DFT results

formula; symmetry; functional; average interband ε₂ between 800 and 2500 nm
Pt2MoGeSi2; No. 26; DFT (r2SCAN); 12
Ba-Pd-Au compound Ba3Pd8Au; No. 160; DFT (r2SCAN); 22